## TiSiC2 in R3m, +0.8% uniaxial strain along [0001]
r2SCAN+D3(BJ)-ATM results
electron effective mass: 0.80 m_e

## alpha-BeCl2 in Ibam, +3.6% biaxial strain in the (001) plane
rVV10 results
electron effective mass: 0.43 m_e

## BSc2N3 in P3m1
GGA-PBEsol results
electron effective mass: 1.14 m_e

## SrPbTi2O6 in Fm-3m
r²SCAN results
electron effective mass: 0.66 m_e

## ordered Sn0.5Si0.5C in P3m1
WC results
electron effective mass: 0.33 m_e

## AgAuS in Cmcm
LDA results
remark: doubtful: the gap is so narrow that the bands may be inverted
electron effective mass: 0.07 m_e

## WMoSe2Te2 in P-6m2
PBE+D3(BJ) results
electron effective mass: 0.70 m_e

## Mg2CdZn3Se6 in P3m1
GGA-PBEsol results
electron effective mass: 0.11 m_e

## Pb3Sn2Se2Te3 in I4mm, uniaxial ε_[110] = +3%, ε_⊥ = 0
GGA-PBE results
electron effective mass: 0.50 m_e

## TaSbO5 in I4mm
r2SCAN+rVV10 results
remark: doubtful
electron effective mass: 1.00 m_e

## HfGeTi2O8 in Pmm2
rVV10 results
electron effective mass: 0.53 m_e

## Mg2HgSeTe2 in I-4m2
PBEsol+D3 results
electron effective mass: 0.10 m_e

## YLuAlN3 in Imm2, under 4 GPa pressure
GGA-PBE results
electron effective mass: 0.26 m_e

## ScPbPBr2 in P-6m2, constrained to the ScPbPI2 lattice
rVV10 results
remark: doubtful
electron effective mass: 0.36 m_e

## RbSO2F in P21/m, -1% biaxial strain in the (001) plane
LDA results
remark: doubtful: the result may have an error that comes from the set-up or the analysis
electron effective mass: 1.59 m_e

## lanthanum orthotantalate (LaTaO4) in P2/c, +6.75% [001]/[010] shear strain
GGA-PBE results
remark: doubtful
electron effective mass: 1.79 m_e

## CaLa2S4 in I-42d
GGA-PBEsol results
electron effective mass: 0.54 m_e

## Na2PdC2 in P-3m1
BLYP results
electron effective mass: 0.26 m_e

## ordered Ge0.5Si0.5O2 in C2, (001)-plane biaxial strain: -3.6%
GGA-PBE results
electron effective mass: 0.58 m_e

## GeSi2O6 in C222, +1% uniaxial strain along [001]
GLLB-SC results
electron effective mass: 0.61 m_e

## ordered Al0.5In0.5N in Cm
GGA-PBE results
electron effective mass: 0.16 m_e

## PbLa2HfO6 in P2_1/c
LDA results
electron effective mass: 0.81 m_e

## Al3As2Sb in Cm
GGA-PBE results
electron effective mass: 0.10 m_e

## ordered MoS1.5Se0.5, two-dimensional crystal
GFN1-xTB (tight binding) results
electron effective mass: 0.55 m_e